transition-state theory on CCSD(T)//PBE0-D3(BJ) predicts that the gas-phase reaction AsH2(tBu) + NH3 → AsH2(NH2) + isobutane (remark: not checked against measurements; the barrier from the reactants' complex may be much higher) has a log10 of the rate per molecule in s⁻¹ at a co-reactant partial pressure of 100 Pa and 200 °C of -27.9, a log10 of the rate per molecule in s⁻¹ at a co-reactant partial pressure of 100 Pa and 300 °C of -22.6 and a log10 of the rate per molecule in s⁻¹ at a co-reactant partial pressure of 100 Pa and 400 °C of -18.8. DD-PBE0 on HSE06 geometries predicts that the H-H pair (H<sub>i</sub>–H<sub>i</sub>) in alpha-quartz SiO<sub>2</sub> (charge -1, spin 1/2, about C2 symmetry, nucleus: Si with 2 H at 1.63 Å and 4 O at 1.68 to 1.73 Å, 1.63 Å from the atom with the most spin) (remark: this charge is never the stable one) has a spin density integrated over the atom's Voronoi cell of 0.045 electrons. harmonic transition-state theory on RPBE//rev-vdW-DF2 predicts that the elementary step *Al(CH3)3 + *RuCl2(CO)3 → *Al(CH3)3Cl + *RuCl(CO)3 on the Ru(0001) surface (remark: a bond is so stretched that an adsorbate may be little more than its pieces; only an estimate, as no saddle converged; further bonds break past the saddle) has a base-10 logarithm of the per-site reverse rate constant in s⁻¹ at 300 °C and unit coverages of 0.2. DD-PBE0 predicts that F occupying the oxygen site in a-Ga<sub>2</sub>O<sub>3</sub> (at an O site with original Ga–O bond lengths of 1.84, 1.84 and 1.91 Å, E<sub>F</sub> at the CBM, referenced to ½F<sub>2</sub> and ½O<sub>2</sub>) (remark: a learned potential made the glass; not checked against measurements; one site in one model; may include the glass's own relaxation; the ion has left its site, so it's more like an interstitial near a neutral vacancy) has a defect formation energy, q = -1 of -0.09 eV. PBEsol + Boltzmann transport with a constant relaxation time gives Rh6Sn5B2 in P-62m (r2SCAN structure) (remark: the same calculation in r2SCAN missed its lab check on Hall coefficients for a constant mean free path) an ordinary R<sub>H</sub> (B ∥ a, B → 0, 295 K) of 2.26 ×10⁻¹⁰ m³/C, an initial slope dρ_H/dB of the ordinary Hall resistivity at 295 K for B ∥ c (negative if electron-like) of -2.54 ×10⁻¹⁰ m³/C and an ordinary ⟨R<sub>H</sub>⟩ (295 K, B → 0, orientation average) of 0.660 ×10⁻¹⁰ m³/C. a collision-limit estimate on ωB97M(2)//PBE0-D3(BJ) gives the gas-phase reaction SnH3(NH2) → SnH2(NH2) + H (remark: not checked against measurements) an upper bound on log10(k∞/s⁻¹) at 200 °C of -17.4, an upper bound on log10(k∞/s⁻¹) at 300 °C of -11.5 and an upper bound on log10(k∞/s⁻¹) at 400 °C of -7.3. ωB97M-V//ωB97X-D3(BJ) predicts that the gas-phase silylation BCl3 + SiHCl3 → BCl2SiCl3 + HCl has a quantum tunnelling correction factor at 100 °C from the Eckart model for the highest transition state of 1.8, a quantum tunnelling correction factor at 200 °C from the Eckart model for the highest transition state of 1.4, a quantum tunnelling correction factor at 300 °C from the Eckart model for the highest transition state of 1.3 and a quantum tunnelling correction factor at 400 °C from the Eckart model for the highest transition state of 1.2. r2SCAN+rVV10 gives the reaction Si-Si + H2 → Si-H + H-Si of one molecule with one Si-Si bond in a-SiC:H with 42 at.% H (modeled as Si<sub>40</sub>C<sub>44</sub>H<sub>60</sub>) (at one 2.4 Å bond picked as typical, with the attacked Si bonded to 3 C and 1 Si, and the leaving Si to 1 H, 1 C and 2 Si at angles of 106°, 107° and 115° to the bond) (remark: the glass is a bond-switching model; other bonds change too; the highest of 2 saddles; a higher saddle may lie on the way) a ZPE correction to the TS energy (relative to the gas-phase molecule and the empty glass) of 0.11 eV.